DFT results

V₂Pd₄Pt₃ (space group C2/m, #12) | DFT-r2SCAN | EFG V_zz (V) 0.75 ×10²¹ V/m² | V-site field-gradient asymmetry parameter 0.82 | absolute value of the nuclear quadrupole coupling constant of vanadium 0.948 MHz | maximum vanadium nuclear quadrupole resonance (NQR) frequency 0.188 MHz
Ba5Pd2AlO11 (space group Pnma) | DFT-r2SCAN | EFG V_zz (Al) -2.00 ×10²¹ V/m² | Al-site field-gradient asymmetry parameter 0.62 | absolute value of the nuclear quadrupole coupling constant of aluminum 7.09 MHz | maximum aluminum nuclear quadrupole resonance (NQR) frequency 2.00 MHz
YZrAl₂ (space group Pmmm, #47) | DFT-r2SCAN | EFG V_zz (Al) -2.29 ×10²¹ V/m² | Al-site field-gradient asymmetry parameter 0.14 | absolute value of the nuclear quadrupole coupling constant of aluminum 8.12 MHz | maximum aluminum nuclear quadrupole resonance (NQR) frequency 2.43 MHz
Pd₂Cu₈Zn (space group P1̄, #2) | DFT-r2SCAN | EFG V_zz (Pd) -1.70 ×10²¹ V/m² | Pd-site field-gradient asymmetry parameter 0.22 | absolute value of the nuclear quadrupole coupling constant of palladium 27.1 MHz | maximum palladium nuclear quadrupole resonance (NQR) frequency 8.04 MHz | EFG V_zz (Zn) -2.34 ×10²¹ V/m² | Zn-site field-gradient asymmetry parameter 0.51
V₂FeCo (space group P4/mmm, #123) | DFT-r2SCAN | EFG V_zz (V) 0.67 ×10²¹ V/m² | V-site field-gradient asymmetry parameter 0.21 | absolute value of the nuclear quadrupole coupling constant of vanadium 0.842 MHz | maximum vanadium nuclear quadrupole resonance (NQR) frequency 0.180 MHz | EFG V_zz (Fe) -0.06 ×10²¹ V/m² | Fe-site field-gradient asymmetry parameter 0.00
Ca2Ir2Zn3In (space group Cm) | DFT-r2SCAN | EFG V_zz (In) 6.60 ×10²¹ V/m² | In-site field-gradient asymmetry parameter 0.81 | absolute value of the nuclear quadrupole coupling constant of indium 123 MHz | maximum indium nuclear quadrupole resonance (NQR) frequency 19.4 MHz
BaPdH4 (space group Cmcm) | DFT-r2SCAN | EFG V_zz (Ba) -4.67 ×10²¹ V/m² | Ba-site field-gradient asymmetry parameter 0.17 | absolute value of the nuclear quadrupole coupling constant of barium 26.7 MHz | maximum barium nuclear quadrupole resonance (NQR) frequency 13.4 MHz | EFG V_zz (Pd) 5.17 ×10²¹ V/m² | Pd-site field-gradient asymmetry parameter 0.70
Bi₂FeInO₆ (space group R3, #146) | r²SCAN+U | EFG V_zz (Fe) 2.92 ×10²¹ V/m² | Fe-site field-gradient asymmetry parameter 0.01 | EFG V_zz (In) 5.94 ×10²¹ V/m² | In-site field-gradient asymmetry parameter 0.01 | absolute value of the nuclear quadrupole coupling constant of indium 111 MHz | maximum indium nuclear quadrupole resonance (NQR) frequency 18.5 MHz
LiCdRuF6 (space group P-31c) | DFT-r2SCAN | EFG V_zz (Li) -0.032 ×10²¹ V/m² | Li-site field-gradient asymmetry parameter 0.00 | absolute value of the nuclear quadrupole coupling constant of lithium 0.031 MHz | maximum lithium nuclear quadrupole resonance (NQR) frequency 0.015 MHz | EFG V_zz (Cd) -1.49 ×10²¹ V/m² | Cd-site field-gradient asymmetry parameter 0.00
BaAgCuF₆ (space group C2, #5) | r²SCAN+U | EFG V_zz (Ag) 22.5 ×10²¹ V/m² | Ag-site field-gradient asymmetry parameter 0.53 | EFG V_zz (Ba) -6.20 ×10²¹ V/m² | Ba-site field-gradient asymmetry parameter 0.44 | absolute value of the nuclear quadrupole coupling constant of barium 35.4 MHz | maximum barium nuclear quadrupole resonance (NQR) frequency 18.2 MHz
NaCeVO5 (space group C2/c) | DFT-r2SCAN | EFG V_zz (V) -1.39 ×10²¹ V/m² | V-site field-gradient asymmetry parameter 0.99 | absolute value of the nuclear quadrupole coupling constant of vanadium 1.75 MHz | maximum vanadium nuclear quadrupole resonance (NQR) frequency 0.336 MHz
SrIrIn₂ (space group Cmcm, #63) | DFT-r2SCAN | EFG V_zz (Sr) -6.96 ×10²¹ V/m² | Sr-site field-gradient asymmetry parameter 0.92 | absolute value of the nuclear quadrupole coupling constant of strontium 51.3 MHz | maximum strontium nuclear quadrupole resonance (NQR) frequency 7.94 MHz | EFG V_zz (In) 10.9 ×10²¹ V/m² | In-site field-gradient asymmetry parameter 0.21
Ti2PtCu (space group P4/mmm) | DFT-r2SCAN | EFG V_zz (Ti) -1.11 ×10²¹ V/m² | Ti-site field-gradient asymmetry parameter 0.22 | absolute value of the nuclear quadrupole coupling constant of titanium 6.66 MHz | maximum titanium nuclear quadrupole resonance (NQR) frequency 1.42 MHz | EFG V_zz (Cu) -1.68 ×10²¹ V/m² | Cu-site field-gradient asymmetry parameter 0.00
La₂NTe (space group Cccm, #66) | r²SCAN+rVV10 | EFG V_zz (La) 15.3 ×10²¹ V/m² | La-site field-gradient asymmetry parameter 0.41 | absolute value of the nuclear quadrupole coupling constant of lanthanum 76.2 MHz | maximum lanthanum nuclear quadrupole resonance (NQR) frequency 16.0 MHz | EFG V_zz (N) -1.06 ×10²¹ V/m² | N-site field-gradient asymmetry parameter 0.54
Na₂PuTiSe₄ (space group P2/m, #10) | DFT-r2SCAN | EFG V_zz (Ti) -2.74 ×10²¹ V/m² | Ti-site field-gradient asymmetry parameter 0.70 | absolute value of the nuclear quadrupole coupling constant of titanium 16.4 MHz | maximum titanium nuclear quadrupole resonance (NQR) frequency 3.32 MHz
Y₄AlS₃ (space group Cmmm, #65) | DFT-r2SCAN | EFG V_zz (Al) 2.90 ×10²¹ V/m² | Al-site field-gradient asymmetry parameter 0.14 | absolute value of the nuclear quadrupole coupling constant of aluminum 10.3 MHz | maximum aluminum nuclear quadrupole resonance (NQR) frequency 3.08 MHz